| formula | symmetry | case | method | remark | ¹⁷⁷Hf Fermi contact hyperfine interaction [MHz] | axial part (A∥ − A_iso)/2 of the ¹⁷⁷Hf hyperfine tensor [MHz] |
|---|---|---|---|---|---|---|
| HfO2 | Pca21 | In on Hf's site, charge +1, spin 1, about C1 symmetry, nucleus: Hf with 7 O at 2.03 to 2.18 Å, 3.16 Å from the atom with the most spin | DD-PBE0 on HSE06 geometries | a lower, rearranged state exists; the electron may be partly the host's own; the isotropic part lacks core polarization | -13.5 | 0.36 |